formula  system  functional  remark  result
an isolated pair of neutral He and Ge atoms  lowest electronic state found, relative to the separate atoms  scalar-relativistic r2SCAN  not checked against measurements  two-body interaction energy at 0.07 Å separation 7812.2 eV; two-body interaction energy at 0.1 Å separation 4582.8 eV; two-body interaction energy at 0.125 Å separation 3201.5 eV; two-body interaction energy at 0.15 Å separation 2336.2 eV; two-body interaction energy at 0.2 Å separation 1340.2 eV; two-body interaction energy at 0.25 Å separation 823.9 eV
isolated neutral Tc–Lu diatomic system  lowest state found, E(AB) − E(A) − E(B)  scalar-relativistic ωB97M-V  not checked against measurements  two-body interaction energy at 0.35 Å separation 10210.9 eV; two-body interaction energy at 0.4 Å separation 6984.2 eV; two-body interaction energy at 0.45 Å separation 4889.2 eV; two-body interaction energy at 0.5 Å separation 3431.3 eV; two-body interaction energy at 0.6 Å separation 1790.9 eV; two-body interaction energy at 0.7 Å separation 1010.3 eV
isolated neutral Zr–Sn diatomic system  lowest state found, E(AB) − E(A) − E(B)  scalar-relativistic ωB97M-V  not checked against measurements  two-body interaction energy at 0.3 Å separation 11659.3 eV; two-body interaction energy at 0.35 Å separation 8010.3 eV; two-body interaction energy at 0.4 Å separation 5510.4 eV; two-body interaction energy at 0.45 Å separation 3919.8 eV; two-body interaction energy at 0.5 Å separation 2890.8 eV; two-body interaction energy at 0.6 Å separation 1672.6 eV
an isolated pair of neutral Ar and Sb atoms  lowest electronic state found, relative to the separate atoms  scalar-relativistic LDA  not checked against measurements  two-body interaction energy at 0.25 Å separation 9534.2 eV; two-body interaction energy at 0.3 Å separation 6346.9 eV; two-body interaction energy at 0.35 Å separation 4286.0 eV; two-body interaction energy at 0.4 Å separation 3009.6 eV; two-body interaction energy at 0.45 Å separation 2186.7 eV; two-body interaction energy at 0.5 Å separation 1637.5 eV
isolated neutral Na–Nb diatomic system  lowest state found, E(AB) − E(A) − E(B)  scalar-relativistic LDA  not checked against measurements  two-body interaction energy at 0.5 Å separation 917.4 eV; two-body interaction energy at 0.6 Å separation 507.2 eV; two-body interaction energy at 0.7 Å separation 292.9 eV; two-body interaction energy at 0.8 Å separation 180.6 eV; two-body interaction energy at 0.9 Å separation 118.1 eV; two-body interaction energy at 1 Å separation 79.87 eV
an isolated pair of neutral Ti and Bi atoms  lowest electronic state found, relative to the separate atoms  scalar-relativistic r2SCAN  not checked against measurements  two-body interaction energy at 0.7 Å separation 783.9 eV; two-body interaction energy at 0.8 Å separation 476.2 eV; two-body interaction energy at 0.9 Å separation 303.4 eV; two-body interaction energy at 1 Å separation 200.2 eV
isolated neutral Si–Br diatomic system  lowest state found, E(AB) − E(A) − E(B)  scalar-relativistic ωB97M-V  not checked against measurements  two-body interaction energy at 0.2 Å separation 9270.8 eV; two-body interaction energy at 0.25 Å separation 5776.3 eV; two-body interaction energy at 0.3 Å separation 3752.4 eV; two-body interaction energy at 0.35 Å separation 2550.9 eV; two-body interaction energy at 0.4 Å separation 1812.2 eV; two-body interaction energy at 0.45 Å separation 1336.6 eV
isolated neutral Mn–Tl diatomic system  lowest state found, E(AB) − E(A) − E(B)  scalar-relativistic r2SCAN  not checked against measurements; lacks spin-orbit coupling, which matters here  two-body interaction energy at 1 Å separation 182.2 eV; two-body interaction energy at 1.1 Å separation 120.1 eV; two-body interaction energy at 1.2 Å separation 80.26 eV; two-body interaction energy at 1.3 Å separation 53.97 eV; two-body interaction energy at 1.4 Å separation 36.26 eV; two-body interaction energy at 1.5 Å separation 24.05 eV
isolated neutral As–Xe diatomic system  lowest state found, E(AB) − E(A) − E(B)  scalar-relativistic MP2  not checked against measurements  two-body interaction energy at 3.75 Å separation 0.012 eV
isolated neutral He–Be diatomic system  lowest state found, E(AB) − E(A) − E(B)  scalar-relativistic CCSD(T)  not checked against measurements  two-body interaction energy at 0.6 Å separation 24.88 eV; two-body interaction energy at 0.7 Å separation 15.09 eV; two-body interaction energy at 0.8 Å separation 9.495 eV; two-body interaction energy at 0.9 Å separation 6.272 eV; two-body interaction energy at 1 Å separation 4.391 eV; two-body interaction energy at 1.1 Å separation 3.267 eV
isolated neutral Ag–In diatomic system  lowest state found, E(AB) − E(A) − E(B)  scalar-relativistic MP2  not checked against measurements  two-body interaction energy at 1.5 Å separation 29.42 eV; two-body interaction energy at 1.6 Å separation 18.17 eV; two-body interaction energy at 1.8 Å separation 6.138 eV; two-body interaction energy at 2 Å separation 1.069 eV; two-body interaction energy at 2.2 Å separation -1.006 eV; two-body interaction energy at 2.4 Å separation -1.773 eV
isolated neutral P–Cu diatomic system  lowest state found, E(AB) − E(A) − E(B)  scalar-relativistic MP2  not checked against measurements  two-body interaction energy at 0.2 Å separation 8294.3 eV; two-body interaction energy at 0.25 Å separation 5200.4 eV; two-body interaction energy at 0.3 Å separation 3399.5 eV; two-body interaction energy at 0.35 Å separation 2291.5 eV; two-body interaction energy at 0.4 Å separation 1587.5 eV; two-body interaction energy at 0.45 Å separation 1136.5 eV